Simulation summary

YSc₄Al₂InN₈ in No. 6 by HSE06 hybrid DFT (remark: doubtful: it includes the strain energy of another functional's geometry) -> energy of mixing ΔE_mix (reference states: YSc₄In₃N₈ and YSc₄Al₃N₈, both in space group Pm) 9.948 meV/atom